Computed values

one Hf atom on a free-standing trigonal-prismatic (1H) MoSe2 monolayer with two adjacent Se top-bottom pairs missing, at the energy maximum along the penetration reaction coordinate by r2SCAN+rVV10 -> deformation energy of the sheet 2.16 eV
one S atom on free-standing graphene with a single C vacancy whose 3 rim atoms are replaced by N, at the transition state for passing through by r2SCAN+rVV10 (remark: bonds of the sheet break open) -> deformation energy of the sheet 3.98 eV, net spin moment 1 μB